When a free-standing (100) slab of polar orthorhombic (Pca21) Hf0.5Zr0.5O2 with 6 cation layers (polar axis c, Hf and Zr in alternate planes, 1×2 cell, bare, doped with 2 Gd for Hf and 1 O vacancy per 51 Å² cell, dopants in the middle layers) is calculated with PBEsol on r2SCAN+rVV10 geometries (remark: not checked against measurements; the doped film is only metastable), the ΔE_sol (host + bixbyite Gd2O3 → doped host + monoclinic HfO2) is 0.541 eV per Gd.